Calculated properties

When TaSn2PtS8 [P2/m, #10] is calculated with HSE06 hybrid DFT (remark: doubtful: it includes the strain energy of another functional's geometry), the heat of formation is -0.51 eV atom⁻¹.
When Y2Co2CAl2 [C2/m] is calculated with DFT (PBEsol), the average DOS within approximately ±0.2 eV of the Fermi level is 0.523 states/eV per atom.